DFT results

compound & symmetry & case & functional & calculated min. direct gap [eV] \\
\hline
IO2F & Cc & +3% biaxial strain in the (010) plane & DD-r2SCANH & 4.529 \\
Ag2CdSiSe2Te2 & Fmm2 & - & HISS & 1.343 \\